* zinc-blende GaAs, Si substituting for Ga next to an As-on-Ga antisite defect (Si_Ga–As_Ga), charge +1, atom: As with 4 As at 2.53 to 2.73 Å, part of the defect: PBEsol ΔSCF on r2SCAN geometries (remark: such values missed their lab check; one k-point can split like atoms by about 0.3 eV; less sure, as charge may have moved towards the hole) As 3d core-level binding energy shift from the defect-free crystal 0.92 eV